Computed values

r2SCAN on r2SCAN+rVV10 geometries gives a surface Zr atom (bonded to 6 O, and to O of the adsorbate; 1.4 Å below the adsorbate-free surface's top heavy atom; one of 3 alike) beside intact adsorbed dicobalt hexacarbonyl tert-butylacetylene on bare monoclinic ZrO2(-111) (coverage 0.75 per nm²) (remark: at best metastable, as a reacted form is lower) a ground-state Bader charge of Zr of 2.65 e. r2SCAN predicts that the complex formed by a Zr-for-La substitution and a Hf-for-La substitution in hexagonal lanthanum sesquioxide (#164) (charge 0, on the O site with 4 La at 2.37 to 2.45 Å, atom: Zr with 5 O at 2.08 to 2.18 Å, part of the defect) has a ground-state Bader charge of Zr of 2.08 e. r2SCAN on r2SCAN+rVV10 geometries predicts that a Zr atom (in C9H24N3Zr; bonded to 3 N, and to 2 O of the surface) of the adsorbed product of the step O-H* + Zr(NEtMe)4 → O-Zr(NEtMe)3* + HNEtMe on a-Ta₂O₅ functionalized with OH at 4.7 groups/nm² (0.79 nm⁻² coverage) (remark: one small patch, and a learned potential made the glass; the surface is metastable, as it has a lower form; the product may have lower forms) has a ground-state Bader charge of Zr of 2.42 e, a Q_Bader of Zr (final state, incl. core-hole charge) of 2.35 e and an adsorbate Bader electron gain in the core-hole state (overstates charge transfer) of 0.23. r2SCAN on r2SCAN+rVV10 geometries gives a Zr atom (in a molecule with no bond to the surface; bonded to 3 N and 5 C) of intact adsorbed ZrCp(NMe2)3 on α-cristobalite SiO2(101) with 4.9 single silanols per nm² (coverage 0.61 per nm²) (remark: at best metastable, as a reacted form is lower) a ground-state Bader charge of Zr of 2.27 e, a Q_Bader of Zr (final state, incl. core-hole charge) of 2.15 e and an adsorbate Bader electron gain in the core-hole state (overstates charge transfer) of 0.08.